DFT results

Crystal & Space group & System & Functional & Remark & Result \\
\hline
rutile tin dioxide & - & lithium atom occupying a tin lattice site & G₀W₀@r2SCAN + r2SCAN relaxation energies & an unsure finite-size correction; the host's gap may be too narrow; the carriers probably lie mostly on the host's atoms; not converged with the cell's size; not checked against measurements & transition level above valence band (-2/-3) 1.84 eV \\
β-silicon carbide & - & ruthenium atom occupying a carbon lattice site, electrically neutral, 1x10^20 defects/cc & r2SCAN + T-matrix and Boltzmann transport & this method missed its lab check; may not be converged in the phonon mesh & lattice thermal conductivity at 200 K 252 W/(m K); lattice thermal conductivity at 400 K 163 W/(m K); lattice thermal conductivity at 600 K 121 W/(m K) \\
reaction Rh(acac)(cod)* → Rh(CH3C(O)CHC(CH2)O)(cod)* + H* on Rh(111) precovered with 0.6 acac per nm² & - & 1.57 nm² cell, acac: acetylacetonate, cod: 1,5-cyclooctadiene & harmonic transition-state theory on r2SCAN+rVV10//rev-vdW-DF2 & the same calculation in rev-vdW-DF2 missed its lab check on clean surfaces' barriers; any barrier to entering the layer is left out; the slab's lower magnetic state isn't used; may be too fast, as any rise to the separated fragments isn't counted & log10 of the reaction probability per collision from the gas (300 °C, if the layer doesn't block it) 0.0 \\
the reaction CH3C(CH2)C(CH3)CH3* → dmbd* + H* on Al-terminated RuAl(100) & - & dmbd: 2,3-dimethylbutadiene & rev-vdW-DF2 & this method missed its lab check & activation barrier from the adsorbed reactant 1.16 eV \\
dissociation of an isolated SiHClI2 molecule into SiHI2 and Cl⁻ upon capture of a free electron & - & - & PBE0-D3(BJ)//ωB97X-D3(BJ) & not checked against measurements & thermochemical threshold energy at 0 K 0.84 eV \\
gaseous Br2⁻ & - & doublet, anion of: bromine & ωB97X-D3(BJ) & - & Hirshfeld charge on each Br atom -0.50 e; Hirshfeld spin population on each Br atom 0.50 \\
CCHCHCC* fragmentation step giving CHCHC* + C2* on an Mo(321) slab & - & - & harmonic transition-state theory on r2SCAN+rVV10//rev-vdW-DF2 & the same calculation in rev-vdW-DF2 missed its lab check on barriers & log10 of the forward rate constant in s⁻¹ (200 °C) 1.0; log10 of the forward rate constant in s⁻¹ (300 °C) 3.1; log10 of the forward rate constant in s⁻¹ (400 °C) 4.6; log10 of the backward rate constant in s⁻¹ (300 °C, per site at unit coverages) -0.3 \\
MgO & Fm-3m & Pd on Mg's site, in its lowest form at each charge & r2SCAN meta-GGA & not checked against measurements & relaxation volume (charge -1, Fermi level at the valence band top) 10.4 Å³; relaxation volume (charge -1, Fermi level at the conduction band bottom) 0.6 Å³ \\
*AlH3Cl → *AlH2Cl + *H on the Al/Ir-terminated IrAl(110) facet & - & - & rev-vdW-DF2 & this method missed its lab check; a bond is so stretched that an adsorbate may be little more than its pieces; the barrier may be too low, as DFT didn't follow the whole path & activation barrier from the adsorbed reactant 0.22 eV \\
gas-phase ligand exchange between ZrCl4 and SiH(CH3)3 to form ZrHCl3 and SiCl(CH3)3 & - & - & PBE0-D3(BJ)//ωB97X-D3(BJ) & not checked against measurements & reaction enthalpy at 298 K 86.0 kJ/mol \\
amorphous gallium zinc oxide with an atomic Ga:Zn ratio of 1:5 & - & Ga atom (bonded to 4 O at 1.81 to 1.91 Å), pristine structure from quench run 1 & r2SCAN meta-GGA & such values missed their lab check; a learned potential made the glass & quadrupole coupling C_Q of ⁷¹Ga 14.4 MHz; field-gradient asymmetry η 0.25 \\
the gas-phase ion-pair formation e⁻ + CdI → Cd⁺ + I⁻ + e⁻ & - & - & PBE0-D3(BJ)//ωB97X-D3(BJ) & not checked against measurements & thermochemical threshold energy at 0 K 6.94 eV \\